First-principles data

[PBE] cubic lead hafnate, started as Pmmm: E − E(Pm-3m) = 0.00 meV per atom